First-principles data

Formula & Case & Functional & Remark & Result \\
\hline
(V_O + H) near the interface of amorphous SiO2 with overlying orthorhombic Hf0.5Zr0.5O2(100) & orthorhombic Hf0.5Zr0.5O2 side, distance to interface 1 = 5.9 Å & DFT-HSE06 & one site in one model; a metastable level; this method missed its lab check & E_t − E_V (+1/0, o-Hf0.5Zr0.5O2) 4.89 eV; E_t − E_V (0/-1, o-Hf0.5Zr0.5O2) 4.84 eV \\
missing oxygen atom near the interface of o-Hf0.5Zr0.5O2(100) on a-Al2O3 & distance from interface 1 into o-Hf0.5Zr0.5O2: 5.9 Å, site bonded to 1 hafnium and 2 zirconium atoms & TASK & one site in one model; the same calculation in HSE06 missed its lab check & E_t − E_V (0/-2, o-Hf0.5Zr0.5O2) 4.62 eV \\